Computed values

The reaction Ta(NtBu)(NMe2)3 → Ta(NtBu)(NMe2)2* + NMe2* (Ta(NtBu)(NMe2)3 = (tert-butylimido)tris(dimethylamido)tantalum) at a full inhibitor layer of aniline (bound by aniline → C6H6N* + ½ H2; 2.0 per nm²), less one molecule per cell, on bare (110) face of tungsten (in-plane cell area 1.48 nm²) was studied in r2SCAN+rVV10 (remark: an unconfirmed saddle), where its Ta–N distance of the forming or breaking bond in the activated complex equals 2.39 angstrom and its N–W distance of the forming or breaking bond in the activated complex equals 2.44 angstrom.
The reaction Ta(NtBu)(NMe2)3 → Ta(NtBu)(NMe2)2* + NMe2* (Ta(NtBu)(NMe2)3 = (tert-butylimido)tris(dimethylamido)tantalum) at a full inhibitor layer of (dimethylamino)trimethylsilane (bound by SiMe3(NMe2) → SiC5H14N* + ½ H2; 1.9 per nm²), less one molecule per cell, on bare (0001) face of ruthenium (in-plane cell area 1.57 nm²) was studied in r2SCAN+rVV10 (remark: an unconfirmed saddle), where its Ta–N distance of the forming or breaking bond in the activated complex equals 2.40 angstrom, its Ta–Ru distance of the forming or breaking bond in the activated complex equals 2.69 angstrom and its N–Ru distance of the forming or breaking bond in the activated complex equals 3.05 angstrom.